Computed values

According to SCAN, A15 Cr3Pt has a density of states N(E) averaged over approximately E_F ± 0.2 eV of 1.401 states/eV per atom.

At the SG4 level, orthorhombic SrCuO2 (#63) (+2.4% shear strain between [010] and [001]) shows a density of states N(E) averaged over approximately E_F ± 0.2 eV of 0.172 states/eV per atom, a strain energy of 1.841 meV/atom and a σ_shear of 1.736 GPa.

At the SG4 level, tetragonal Mg5PdAl (#123) (on the lattice of Mg5PdIn) shows a density of states N(E) averaged over approximately E_F ± 0.2 eV of 0.344 states/eV per atom.

At the r2SCAN level, L11 PtCu (#166) (at 6 GPa) shows a density of states N(E) averaged over approximately E_F ± 0.2 eV of 0.381 states/eV per atom and an average Fermi velocity of 8.144 10⁵ m/s.